DFT results

Within rev-vdW-DF2, monoclinic InBi2Te2Se2Cl (space group Cm) (remark: doubtful: it includes the strain energy of another functional's geometry) is found to have an enthalpy of formation of -0.4 eV per atom. rhombohedral BiTaLi2O6 (space group R3) was studied in DFT-PBEsol, where its elastic-constant Debye temperature T_D equals 488.7 K.